Calculated properties

At the r2SCAN meta-GGA level, Mg3HgS4 (space group No. 31) shows an EFG tensor eigenvalue Vzz for Hg of 0.49 ×10²¹ V/m², an EFG asymmetry parameter η at the Hg site of 0.66, a magnitude of e²qQ/h at the Hg site of 4.55 MHz and a position of the highest-frequency peak in the mercury NQR spectrum of 2.43 MHz.